Simulation summary

At the rVV10 level, substitutional Ru on the Se site (Ru_Se) (site 2 of 2) in gamma-gallium selenide (space group R3m, no. 160) (sublattice concentration 1/14) (remark: doubtful: the moment doesn't fit the electron count, so bands are partly filled on this k-mesh) shows a net magnetic moment of the simulation cell (spin only) of 1.407 Bohr magnetons and a max. atomic spin moment ms of 1.068 Bohr magnetons.
At the DFT (PBEsol) level, AgBS2 (space group I-42d) shows an elastic stiffness constant C33 of 116.1 GPa, an elastic stiffness constant C44 of 11.17 GPa, a highest Γ-point phonon frequency of the simulation cell of 648.2 cm-1, a Hill-averaged Poisson ratio of 0.404, an isotropic aggregate VP of 5.258 km s⁻¹ and a polycrystalline transverse sound velocity of 2.107 km s⁻¹.
At the hybrid DFT (HSE06) level, Mg12Zn2InGa3 (space group P-6, no. 174) shows a calculated VBM–CBM gap of 0.0 eV.
According to HISS, substitutional Al on the Mg site (Al_Mg) in BaMg2Si2 (space group I4/mmm, no. 139) (sublattice concentration 1/10) has a density of electronic states g(E) within roughly 0.4 eV on either side of the Fermi level of 0.229 states/eV per atom.